{"formula": "Ta4NbMo", "sg": "C2/m", "xc": "r2SCAN", "width of hyperbolic range [eV]": 0.00, "mean interband ε2 from 800 to 2500 nm": 30}
{"formula": "orthorhombic BaMg4In intermetallic", "sg": "Cmcm", "xc": "r2SCAN", "width of hyperbolic range [eV]": 0.00, "mean interband ε2 from 800 to 2500 nm": 34}
{"formula": "trigonal lanthanum rhodium germanide La2RhGe6", "sg": "P-3m1", "xc": "r2SCAN", "width of hyperbolic range [eV]": 0.00, "mean interband ε2 from 800 to 2500 nm": 41}
{"formula": "orthorhombic La2PtAu intermetallic", "sg": "Pmc2_1", "xc": "r2SCAN", "width of hyperbolic range [eV]": 0.00, "mean interband ε2 from 800 to 2500 nm": 37}
{"formula": "tetragonal Nb2Rh9Pd intermetallic", "sg": "P4/mmm", "xc": "r2SCAN", "width of hyperbolic range [eV]": 0.00, "mean interband ε2 from 800 to 2500 nm": 75}
{"formula": "tetragonal YAgIn2 intermetallic", "sg": "P4/mmm", "xc": "r2SCAN", "width of hyperbolic range [eV]": 0.00, "mean interband ε2 from 800 to 2500 nm": 27}
{"formula": "orthorhombic ScNiRu intermetallic", "sg": "Imma", "xc": "r2SCAN", "width of hyperbolic range [eV]": 0.00, "mean interband ε2 from 800 to 2500 nm": 53}
{"formula": "hexagonal Mg6AuIn2 intermetallic", "sg": "P-62m", "xc": "r2SCAN", "width of hyperbolic range [eV]": 0.00, "mean interband ε2 from 800 to 2500 nm": 51}
{"formula": "orthorhombic RhPd2Al2 intermetallic", "sg": "Cmmm", "xc": "r2SCAN", "width of hyperbolic range [eV]": 0.00, "mean interband ε2 from 800 to 2500 nm": 25}
{"formula": "monoclinic La2PdCu2 intermetallic", "sg": "C2/m", "xc": "r2SCAN", "width of hyperbolic range [eV]": 0.00, "mean interband ε2 from 800 to 2500 nm": 43}
{"formula": "Sr2Pt4AuSi3", "sg": "P-4m2", "xc": "r2SCAN", "width of hyperbolic range [eV]": 0.00, "mean interband ε2 from 800 to 2500 nm": 36}
{"formula": "orthorhombic BaAg5Al7 intermetallic", "sg": "Imm2", "xc": "r2SCAN", "width of hyperbolic range [eV]": 0.00, "mean interband ε2 from 800 to 2500 nm": 46}